When a free-standing (100) film of 6 cation layers cut from antipolar orthorhombic (Pbca) Hf0.5Zr0.5O2 (indexed on a 10.0 × 5.2 × 5.1 Å cell, Hf and Zr in alternate planes, with 2 HF taken up on each face per 27 Å² cell) is calculated with r2SCAN+rVV10 (remark: not checked against measurements; the bare film is only metastable), the ΔE per adsorbed HF with respect to the clean film (negative when adsorption is favored) is -2.532 eV. We ran r2SCAN on r2SCAN+rVV10 geometries on an isolated slab with 4 metal-atom layers built from bulk ferroelectric Pca21 ZrO2 in the (100) orientation (polarization along c, H2O adsorbed on both sides, 2 per side per 26 Å² surface cell) (remark: the same calculation in r2SCAN+rVV10 missed its lab check; the bare film is only metastable) and found that its ΔE per adsorbed H2O with respect to the clean film (negative when adsorption is favored) is -1.623 eV. When an isolated slab with 8 metal-atom layers built from bulk ferroelectric Pca21 HfO2 in the (011) orientation (polar direction c, surface excess of 3 O per 37 Å² on each side, as peroxo species) is calculated with PBEsol on r2SCAN+rVV10 geometries (remark: not checked against measurements; includes the effect of the field from its faces' net charge; the bare film is only metastable), the ΔE per O added as peroxide (from bare film + O2, ΔE < 0 favourable) is 0.343 eV.